formula & system & theory & remark & nearest-neighbor Cu–C distance (4 C atoms) [angstrom] & Cu–C stretching force constant for the 4 nearest C neighbors [eV/Å²] & nearest-neighbor Cu–Si distance (6 Si atoms) [angstrom] & Cu–Si stretching force constant for the 6 nearest Si neighbors [eV/Å²] \\
\hline
4H-silicon carbide & Cu interstitial defect, polytype 4H, total charge Q = +1 & DFT (PBEsol) & from a small supercell, whose images affect the defect strongly & 1.96 & 9.6 & 2.30 & 5.8 \\